Calculated properties

DFT (r2SCAN) gives Ti4SiC2O (P63/mmc, No. 194) a magnetic moment of 0.00 μ_B/atom.